First-principles data

With PBEsol on HSE06 geometries, we obtain for a carbon–silicon divacancy (V_C–V_Si) in 4H-SiC (4H polytype, charge 0, spin 1, on the hexagonal site of Si and the quasi-cubic site of C, about Cs symmetry, nucleus: C with 4 Si at 1.88 to 1.91 Å, 2.97 Å from the atom with the most spin, mean of 2 alike) (remark: the ground state is unsure) an isotropic HFCC for ¹³C of 5.99 MHz, a ¹³C anisotropic hyperfine parameter b (A∥ = a + 2b) of 1.70 MHz and a spin-up minus spin-down electron count in the atom's Voronoi cell of 0.032 electrons.
With HSE06 hybrid DFT, we obtain for the vacancy (V_C) in diamond (C) (charge +1, spin 1/2, about C2v symmetry, nucleus: C with 3 C at 1.48 to 1.50 Å, with the most spin, mean of 2 alike) an isotropic HFCC for ¹³C of 170 MHz, a ¹³C anisotropic hyperfine parameter b (A∥ = a + 2b) of 53.4 MHz, a spin-up minus spin-down electron count in the atom's Voronoi cell of 0.505 electrons, a Ns↑ − Ns↓ in the atom's PAW sphere of 0.033 electrons and a p-projected spin magnetization within the atom's PAW sphere of 0.294 electrons.